bare (110)-oriented tungsten surface, surface W atom (bonded to H and 10 W; level with the adsorbate-free surface's top heavy atom; one of 3 alike) beside reacted HF (split into F (on W) and H (on W)), adsorption density 0.88 nm⁻² by r2SCAN on r2SCAN+rVV10 geometries (remark: other products may be lower) -> ground-state Bader charge of W 0.07 e, net Bader charge of the core-ionized tungsten atom, core-hole charge included -0.50 e, spread of initial-state W 4f7/2 binding-energy shifts over like sites (maximum minus minimum) 0.07 eV